Simulation summary

[r2SCAN on HSE06 geometries] diamond cubic Si [Fd-3m, No. 227], Y_i defect, charge +1, spin 1, about C3v symmetry, nucleus: Si with 4 Si at 2.33 to 2.50 Å and 1 Y at 2.87 Å, 2.87 Å from the atom with the most spin, mean of 3 alike (remark: the ground state is unsure): spin-up minus spin-down electron count in the atom's Voronoi cell = 0.115 electrons
[r2SCAN+rVV10] Si0.5Ge0.5(100)-(2×1), with one H on each dimer atom, reaction Si-H* + SiHCl3 → Si-Cl* + SiH2Cl2, 1.22 nm² cell (remark: this method missed its lab check on barriers; one random arrangement of the alloy): E_TS − E_IS, with the adsorbed state as initial state (IS) = 1.52 eV, transition-state energy relative to the separated reactants = 1.21 eV
[r2SCAN-D4//PBE0-D3(BJ)] gas-phase reaction SiMe3(acac) → SiMe2(acac) + Me, acac: acetylacetonato: BDE_298 = 152.0 kJ/mol
[RPBE-D3//r2SCAN+rVV10] octafluorocyclobutane adsorbed on α-cristobalite SiO2(101) with 4.9 Si-CH3 per nm², coverage 0.61 per nm², intact (remark: not checked against measurements): adsorption energy (negative if bound) = -0.22 eV